First-principles data

Calculations on Sb4AlNAs4 in I-4 (-1% uniaxial strain along [110]) with PET-OMAD-S (machine-learned potential) (remark: doubtful: the cells may differ in a second way, such as a distortion that only some of them made, so their differences needn't come from the stated change; without LO-TO splitting) yield an ω_max(Γ) of 380 1/cm. Calculations on HfZr2Cu in P4/mmm with HSE06 hybrid DFT yield a volume per atom of 20.3 Å^3/atom. With DD-RSH-CAM, we obtain for Cs2CaI3Cl in Immm a theoretical E_gap of 6.66 eV. Calculations on Sc6WO12 in R-3 with r2SCAN meta-GGA yield a length of lattice vector a of 9.241 Å, a cell parameter along the c axis of 8.728 Å, a D_calc of 4.982 g/cm³ and a mean nearest-neighbour distance of 1.993 Å. When Sc6WO12 (R-3) is measured, a = 9.21, c = 8.73 Å. With GW (G0W0@r2SCAN), we obtain for Na2YBiTe4 in P2/m (-1% biaxial strain in the (100) plane) a theoretical minimum direct energy gap of 2.352 eV. Calculations on RuAgBi2O6 in R3 with AM05 yield a magnetic moment of 0.03 μ_B/atom. With rev-vdW-DF2, we obtain for Ca2AgCd in Fm-3m (remark: without LO-TO splitting) an ω_max(Γ) of 187 1/cm. Calculations on CaLa2Mg in P4mm with r2SCAN meta-GGA yield an electronic density of states near the Fermi level (within about 0.2 eV) of 1.171 states/eV per atom, an average Fermi velocity of 2.981 10⁵ m/s, a ħω_p (directional average) of 3.454 eV, an in-plane Drude plasma frequency of 3.661 eV, a c-axis Drude plasma frequency of 2.998 eV and a direction-averaged ρλ of 15.78 10⁻¹⁶ Ω m². With DFT-LDA, we obtain for TiCu2Ir in Pmm2 (remark: doubtful: it includes the strain energy of another functional's geometry) a formation energy per atom of -0.30 eV/atom. Calculations on IrRh7 in Fm-3m with DFT (PBEsol) yield a formation energy per atom of -0.01 eV/atom. With DFT (PBEsol), we obtain for MgPd2Ag in Fm-3m an electronic density of states near the Fermi level (within about 0.2 eV) of 0.198 states/eV per atom, an average Fermi velocity of 9.436 10⁵ m/s, an isotropic shear modulus μ (Hill approximation) of 28.31 GPa, a Hill Young's modulus EH of 79.24 GPa, an elastic constant C11 of 136.1 GPa and an elastic constant C12 of 129.0 GPa. Calculations on Y2CuSn in P4/mmm with DFT (PBEsol) yield an electronic density of states near the Fermi level (within about 0.2 eV) of 0.909 states/eV per atom, an average Fermi velocity of 2.830 10⁵ m/s, an isotropic shear modulus μ (Hill approximation) of 28.32 GPa, a Hill Young's modulus EH of 75.11 GPa, an elastic constant C11 of 113.2 GPa and an elastic constant C12 of 33.14 GPa. With HISS, we obtain for ordered Sn0.0625Ge0.75Si0.1875 in P3m1 (-3% biaxial strain in the (0001) plane) a theoretical minimum direct energy gap of 0.930 eV, a strain energy of 28.04 meV/atom and a direction-averaged in-plane stress σip (positive for tension) of -7.139 GPa. Calculations on NbRhCo4 in F-43m with PET-OMat-S (machine-learned potential) yield a longitudinal sound velocity vl (polycrystalline) of 5.680 km s⁻¹, a transverse sound velocity vt of the polycrystalline aggregate of 2.978 km s⁻¹ and a θD from elastic constants of 428.1 K. With DFT-LDA, we obtain for LiTaO2 in P63/mmc a formation energy per atom of -2.77 eV/atom. Calculations on Na2TeBr6 in Fm-3m with r2SCAN meta-GGA yield a D_calc of 3.611 g/cm³, a mean nearest-neighbour distance of 2.933 Å, a length of lattice vector a of 10.63 Å and a mean distance d_avg of the 12 nearest atoms from the Na site of 3.758 Å. Calculations on NbVW in P3m1 with HSE06 hybrid DFT yield a theoretical E_gap of 0.00 eV. With DFT (PBEsol), we obtain for HgZn3S3Te in R3m (-0.8% uniaxial strain along [1-100]) a volume per atom of 22.4 Å^3/atom. With MS2, we obtain for LuSc3N4 in P-6m2 a theoretical E_gap of 0.67 eV. Calculations on ordered Ba0.25Sr0.75HP in Imm2 with DFT (PBEsol) yield a lowest q = 0 optical phonon frequency ν_opt (minus sign if imaginary) of -393.1 1/cm. With r2SCAN meta-GGA, we obtain for HfFeIrIn in F-43m (remark: without LO-TO splitting) an ω_max(Γ) of 220 1/cm. Calculations on LaNiZnGe2 in I-4m2 with DFT (PBEsol) (remark: without LO-TO splitting) yield an ω_max(Γ) of 242 1/cm. With AM05, we obtain for TaAs in I41md (+0.5% uniaxial strain along [001]) a strain energy of 0.271 meV/atom and a uniaxial stress (tension positive) of 1.037 GPa. Calculations on chalcopyrite BeGeAs2 with HISS yield a theoretical E_gap of 1.56 eV.